Simulation summary

| Compound | Case | Functional | Remark | Adiabatic ionisation energy [eV] |
|---|---|---|---|---|
| gaseous GaH2(NHtBu) | name: (tert-butylamido)dihydridogallium | B2GP-PLYP-D3(BJ)//ωB97X-D3(BJ) | not checked against measurements | 8.14 |